First-principles data

## ordered Ba₀.₅Sr₀.₅Fe₂O₄ (P3̄1m, trigonal)
r²SCAN+U results
conduction-band effective mass: 24.00 m0

## Ca₄N₂Te (Cmcm, orthorhombic)
r2SCAN meta-GGA results
conduction-band effective mass: 0.65 m0

## ZnFe(CO₃)₂ (P1̄, triclinic)
r²SCAN+U results
conduction-band effective mass: 5.30 m0

## CsI2 (C2/m)
r²SCAN+rVV10 results
conduction-band effective mass: 0.51 m0

## Ba₃Cu₃Sc₄O₁₂ (I4/mcm, tetragonal)
r2SCAN meta-GGA results
conduction-band effective mass: 2.90 m0

## SrYAgSe₃ (P2₁/m, monoclinic)
r²SCAN+rVV10 results
conduction-band effective mass: 0.46 m0

## LiLa₃GeS₇ (P6₃, hexagonal)
r2SCAN meta-GGA results
conduction-band effective mass: 1.10 m0

## Ca₄Mn₃AlO₁₀ (Pm, monoclinic)
r²SCAN+U results
conduction-band effective mass: 0.64 m0